ZnCuSnSiAs4 (I-4); DFT-HSE06; mean atomic volume 22.8 Å3/atom
Ge2SO3 (Cm); rVV10; enthalpy of formation -1.14 eV per atom
CaInAlF6 (calcium indium aluminum fluoride) (P312); DFT-PBEsol; total (electronic + ionic) dielectric constant 12.1
Co2Si (Fm-3m); DFT-PBEsol; enthalpy of formation -0.20 eV per atom; vs expt.: Co2Si (Co2Si type, orthorhombic, Pnma): formation enthalpy = -27.6 kcal/mol, or -0.399 eV/atom